Calculated properties

- P2_1/c As2Se3(010) on a P-3m1 SrMg2Bi2(0001) substrate: r2SCAN+rVV10 with HSE06 band edges barrier height for holes going from As2Se3 to SrMg2Bi2 -1.72 eV, barrier height for electrons going from SrMg2Bi2 to As2Se3 -0.32 eV
- β-Ga1.75Al0.25O3–β-Ga2O3 heterointerface, (−201) orientation, at the in-plane lattice constant of β-Al0.5Ga1.5O3: a dielectric-dependent hybrid+SOC barrier height for electrons going from β-Ga1.75Al0.25O3 to β-Ga2O3 -0.179 eV, calculated bandgap of β-Ga1.75Al0.25O3 5.361 eV, calculated bandgap of β-Ga2O3 5.163 eV
- LaScO3–PbSnO3 heterointerface, (001) orientation, at the in-plane lattice constant of PrScO3: a dielectric-dependent hybrid+SOC barrier height for holes going from LaScO3 to PbSnO3 -0.675 eV, calculated bandgap of LaScO3 6.182 eV, calculated bandgap of PbSnO3 3.028 eV
- crystalline Ru3W on amorphous Al2O3 with 2 O/nm² between them: r2SCAN with HSE06 band edges (remark: a learned potential made the glass; doubtful) p-type Schottky barrier 3.846 eV
- WSi2/GaN(000-1) interface: DFT-r2SCAN energy per unit interface area 2.25 J/m2
- a-Mg0.6Al0.4O1.2/GaN insulator-semiconductor interface: dielectric-dependent PBE0 (remark: a learned potential made the glass) calculated gate dielectric bandgap 6.398 eV
- P4/mmm MnGa(101)/C2/c CaGa4O7(100) junction: r2SCAN+rVV10 minimum interfacial distance 1.92 angstrom, dipole-induced potential shift at the interface -0.61 eV
- P6/mmm TaB2(0001)/F-43m ZnSe(110) junction: r2SCAN+rVV10 (remark: this method failed a lab check: work of separation) separation work 2.34 J/m2
- Fd-3m ZrMo2(111)/P-3m1 La2O3(0001) junction: r2SCAN+rVV10 minimum interfacial distance 2.05 angstrom, dipole-induced potential shift at the interface 2.40 eV
- P-3m1 ZrTe2(0001) contact to R-3m Bi2Se3(0001): r2SCAN+rVV10 with HSE06 band edges (remark: this method failed a lab check: a barrier's change between two metals on one substrate) p-type Schottky barrier 0.63 eV
- P6_3/mmc Ti3Al(10-10) contact to Pnnm InS(010): r2SCAN+rVV10 with HSE06 band edges (remark: this method failed a lab check: a barrier's change between two metals on one substrate) n-type Schottky barrier 1.06 eV, p-type Schottky barrier 0.83 eV
- P4_2/nmc ZrO2(100)/P-3m1 SrMg2As2(10-11) junction: r2SCAN+rVV10 separation work 0.98 J/m2, minimum interfacial distance 1.94 angstrom, dipole-induced potential shift at the interface -0.13 eV
- ScCu2Ga on Cd2SeTe(001): r2SCAN with HSE06 band edges (remark: this method failed its lab check) n-type Schottky barrier -0.30 eV, p-type Schottky barrier 1.40 eV
- P63/mmc Re(10-10) on F-43m AlSb(110): r2SCAN+rVV10 with HSE06 band edges (remark: this method failed a lab check: a barrier's change between two metals on one substrate) n-type Schottky barrier 0.81 eV, p-type Schottky barrier 0.74 eV
- PdCoO2 on Si(001): r2SCAN with HSE06 band edges (remark: this method failed its lab check) n-type Schottky barrier 0.36 eV, p-type Schottky barrier 0.76 eV
- Au3Cu/ZnSe(001) interface: r2SCAN with HSE06 band edges (remark: this method failed its lab check) n-type Schottky barrier 1.18 eV, p-type Schottky barrier 1.11 eV
- crystalline PdRu on amorphous ZrO2: DFT-r2SCAN (remark: a learned potential made the glass; this method failed its lab check) eWF 4.777 eV
- Cu3Au(111) on top of polar orthorhombic hafnia-type HfO2(110): r2SCAN+rVV10 (remark: this method failed a lab check: a work of adhesion's change between two substrates) ideal work of separation (W_sep) 1.29 J/m2, metal–substrate work of adhesion Wa (not exceeding 2σ_metal) 1.29 J/m2, Young contact angle θY 102 deg
- Pm-3m Ca3PN(110)/F-43m ZnS(110) junction: r2SCAN+rVV10 separation work 0.94 J/m2, minimum interfacial distance 1.96 angstrom, dipole-induced potential shift at the interface -2.71 eV
- S substituting for Si at the TiN(001)/Si(001) interface, sheet concentration of 1.35×10¹⁴ atoms/cm²: DFT-r2SCAN (remark: a lone dopant may differ; an idealized interface; this method failed its lab check) barrier height for electrons (ΦB,n) 0.58 eV, valence-band Schottky barrier 0.20 eV
- P4/nmm LaCuOS(001) on a Pnma SrHfO3(010) substrate: r2SCAN+rVV10 with HSE06 band edges barrier height for holes going from LaCuOS to SrHfO3 2.27 eV, barrier height for electrons going from SrHfO3 to LaCuOS -0.61 eV
- P6_3/mmc Ti2AlN(0001)/P-1 HfZrO4(001) [baddeleyite (001)] junction: r2SCAN+rVV10 minimum interfacial distance 2.01 angstrom, dipole-induced potential shift at the interface 1.25 eV
- Al0.375In0.625As–GaSb0.75As0.25 heterointerface, (001) orientation, at the in-plane lattice constant of InP: HSE06+SOC barrier height for electrons going from Al0.375In0.625As to GaSb0.75As0.25 0.274 eV, barrier height for holes going from Al0.375In0.625As to GaSb0.75As0.25 -0.789 eV, calculated bandgap of Al0.375In0.625As 1.149 eV, calculated bandgap of GaSb0.75As0.25 0.634 eV
- I4_1/amd Sn(110) contact to P3_121 Te(10-10): r2SCAN+rVV10 with HSE06 band edges (remark: this method failed a lab check: a barrier's change between two metals on one substrate) n-type Schottky barrier 0.31 eV, p-type Schottky barrier 0.10 eV
- Au(111) on top of polar orthorhombic hafnia-type ZrO2(110): r2SCAN+rVV10 (remark: this method failed a lab check: a work of adhesion's change between two substrates) ideal work of separation (W_sep) 1.00 J/m2, metal–substrate work of adhesion Wa (not exceeding 2σ_metal) 1.00 J/m2, Young contact angle θY 101 deg
- P4/nmm BaHCl(001)/P6_3/mmc MoSe2(0001) junction: r2SCAN+rVV10 separation work 0.24 J/m2, minimum interfacial distance 3.31 angstrom, dipole-induced potential shift at the interface 0.13 eV
- HfAl3/CdTe(001) interface: DFT-r2SCAN energy per unit interface area 0.80 J/m2
- crystalline TaWN2 gate on a-HfO2, interfacial oxygen 2 nm⁻²: DFT-r2SCAN (remark: a learned potential made the glass; this method failed its lab check) eWF 5.132 eV
- P2_1/c As2Se3(010)/P-62m SrAs(10-10) junction: r2SCAN+rVV10 separation work 0.92 J/m2, minimum interfacial distance 2.42 angstrom, dipole-induced potential shift at the interface 1.76 eV
- monolayer MoSSe (Se side down) on Td-WTe2: r2SCAN+rVV10 with HSE06 band edges (remark: this method failed a lab check: a barrier's change between two contacts, against spectra) n-type Schottky barrier 0.884 eV, p-type Schottky barrier 1.064 eV
- largely disordered Pt3Tl gate on a-Al2O3, interfacial oxygen 2 nm⁻²: DFT-r2SCAN (remark: a learned potential made the glass; this method failed its lab check) eWF 5.577 eV
- Hg0.125Zn0.875Te/ZnTe on ZnTe(001): HSE06+SOC barrier height for electrons going from Hg0.125Zn0.875Te to ZnTe 0.273 eV, barrier height for holes going from Hg0.125Zn0.875Te to ZnTe 0.119 eV, calculated bandgap of Hg0.125Zn0.875Te 1.596 eV, calculated bandgap of ZnTe 1.989 eV